formula & system & method & remark & 0 K thermochemical threshold energy [eV] \\
\hline
electron-attachment-induced cleavage of vapor-phase WH2F4 into neutral WH2F3 and the atomic fluorine anion & - & B2GP-PLYP-D3(BJ)//ωB97X-D3(BJ) & not checked against measurements & 1.51 \\
gas-phase dissociative ionization e⁻ + TiCpCl3 → TiCl3⁺ + Cp + 2 e⁻ & - & B2GP-PLYP-D3(BJ)//ωB97X-D3(BJ) & not checked against measurements & 12.28 \\
gas-phase dissociative ionization e⁻ + MeN=CH2 → H2CN + CH3⁺ + 2 e⁻ & parent molecule: N-methylmethanimine & r2SCAN-D4//ωB97X-D3(BJ) & - & 12.90 \\
the gas-phase dissociative electron attachment e⁻ + Co(OMe) → Co⁻ + OCH3 & - & B2GP-PLYP-D3(BJ)//ωB97X-D3(BJ) & not checked against measurements; a ground state's spin is unsure & 1.71 \\
the gas-phase dissociative ionization e⁻ + In(vinyl) → In + C2H3⁺ + 2 e⁻ & - & ωB97M-V//ωB97X-D3(BJ) & not checked against measurements & 11.03 \\
the gas-phase dissociative electron attachment e⁻ + Hacnac → CH3NHC(CH)CH3 + CH3CO⁻ & parent molecule: 4-methylamino-3-penten-2-one & PBE0-D3(BJ)//ωB97X-D3(BJ) & not checked against measurements & 4.37 \\
the gas-phase dissociative ionization e⁻ + Mo(C4H6)(CO)2 → Mo(CO)2⁺ + 1,3-C4H6 + 2 e⁻ & ligand: butadiene & r2SCAN-D4//ωB97X-D3(BJ) & not checked against measurements & 10.33 \\
the gas-phase dissociative electron attachment e⁻ + MoOCl(OEt) → MoO(OEt)⁻ + Cl & - & B2GP-PLYP-D3(BJ)//ωB97X-D3(BJ) & not checked against measurements & 3.45 \\
gas-phase ion-pair formation e⁻ + Ge(vinyl) → Ge⁺ + C2H3⁻ + e⁻ & - & r2SCAN-D4//ωB97X-D3(BJ) & not checked against measurements & 10.43 \\
polar dissociation of an isolated CF3CHFCHF2 molecule to CF3CHFCHF⁺ and F⁻ by electron impact & parent molecule: 1,1,1,2,3,3-hexafluoropropane & CCSD(T)//ωB97X-D3(BJ) & not checked against measurements & 10.68 \\
BCl2(OH2) + Cl⁺ + 2e⁻ channel in the electron ionization of gas-phase BCl3(OH2) & - & CCSD(T)//ωB97X-D3(BJ) & not checked against measurements & 17.85 \\
the gas-phase dissociative ionization e⁻ + SeO2F2 → SeO2F⁺ (rearranged) + F + 2 e⁻ & - & ωB97M-V//ωB97X-D3(BJ) & not checked against measurements & 14.01 \\
the gas-phase dissociative ionization e⁻ + Ni(dmamp) → Ni + dmamp⁺ (rearranged) + 2 e⁻ & dmamp: 1-dimethylamino-2-methyl-2-propoxo & r2SCAN-D4//ωB97X-D3(BJ) & not checked against measurements; the double hybrid and the other functionals disagree; an electronic state is unsure & 8.56 \\
CoF + Cl⁺ + 2e⁻ channel in the electron ionization of gas-phase CoFCl & - & r2SCAN-D4//ωB97X-D3(BJ) & not checked against measurements; a ground state's spin is unsure & 17.35 \\
reaction SiClI2(g) + e⁻ → SiClI⁻(g) + I(g) & - & PBE0-D3(BJ)//ωB97X-D3(BJ) & not checked against measurements & 0.09 \\
gas-phase dissociative ionization e⁻ + TaCl5(NMe3) → TaCl4(NMe3) + Cl⁺ + 2 e⁻ & - & r2SCAN-D4//ωB97X-D3(BJ) & not checked against measurements & 16.70 \\
gas-phase dissociative electron attachment e⁻ + SeH(iPr) → Se(iPr) + H⁻ & - & PBE0-D3(BJ)//ωB97X-D3(BJ) & not checked against measurements & 2.55 \\
the gas-phase dissociative electron attachment e⁻ + GeClBr → GeCl⁻ + Br & - & ωB97M-V//ωB97X-D3(BJ) & not checked against measurements & 2.16 \\
gas-phase ion-pair formation e⁻ + Te(NMe2) → Te⁻ + NMe2⁺ + e⁻ & - & B2GP-PLYP-D3(BJ)//ωB97X-D3(BJ) & not checked against measurements; a ground state's spin is unsure; the ion is taken intact, though it has a lower isomer & 8.88 \\
Rh(OAc)(g) + e⁻ → Rh(g) + OAc⁻(g) & - & CCSD(T)//ωB97X-D3(BJ) & not checked against measurements; a ground state's spin is unsure; an atom's spin-orbit lowering may be too small & 0.41 \\
gas-phase dissociative electron attachment e⁻ + InMe3(py) → InMe2(py) + CH3⁻ & py: pyridine & PBE0-D3(BJ)//ωB97X-D3(BJ) & not checked against measurements & 2.78 \\
gas-phase dissociative attachment (e + GaCl2(AsH3) → AsH3 + GaCl2⁻) & - & ωB97M-V//ωB97X-D3(BJ) & not checked against measurements & -2.80 \\
the gas-phase ion-pair formation e⁻ + NbO(OMe)3 → Nb(OMe)3⁺ + O⁻ + e⁻ & - & B2GP-PLYP-D3(BJ)//ωB97X-D3(BJ) & not checked against measurements & 12.05 \\
electron-induced cleavage of a free SnH(OH)3 molecule into neutral SnH(OH)2, the OH⁺ fragment ion and 2 outgoing electrons & - & PBE0-D3(BJ)//ωB97X-D3(BJ) & not checked against measurements & 16.70 \\
electron-attachment-induced cleavage of vapor-phase Si(CF3)Cl into neutral Si(CF3) and the atomic chlorine anion & - & PBE0-D3(BJ)//ωB97X-D3(BJ) & not checked against measurements & 0.92 \\
the gas-phase dissociative ionization e⁻ + GeCl3(OSiH3) → GeCl3⁺ + SiH3O + 2 e⁻ & - & ωB97M-V//ωB97X-D3(BJ) & not checked against measurements & 12.77 \\
electron-attachment-induced cleavage of vapor-phase VO2F into neutral VO2 and the atomic fluorine anion & - & ωB97M-V//ωB97X-D3(BJ) & not checked against measurements; unsure, as CCSD(T) disagrees & 2.19 \\
the gas-phase dissociative electron attachment e⁻ + YBr2(NH2) → YBr(NH2)⁻ + Br & - & PBE0-D3(BJ)//ωB97X-D3(BJ) & not checked against measurements & 3.68 \\
gas-phase EI fragmentation pathway SiH2(OSiH3) + e⁻ → [SiH2]⁺ + SiH3O + 2e⁻ & - & CCSD(T)//ωB97X-D3(BJ) & not checked against measurements & 13.61 \\
gas-phase ion-pair formation e⁻ + ZnMeF → ZnF⁻ + CH3⁺ + e⁻ & - & CCSD(T)//ωB97X-D3(BJ) & not checked against measurements & 11.20 \\
electron-attachment-induced cleavage of vapor-phase WClBr4 into neutral WBr4 and the atomic chlorine anion & - & B2GP-PLYP-D3(BJ)//ωB97X-D3(BJ) & not checked against measurements & -0.69 \\
the gas-phase dissociative electron attachment e⁻ + BEt → B⁻ + C2H5 & - & CCSD(T)//ωB97X-D3(BJ) & not checked against measurements & 3.44 \\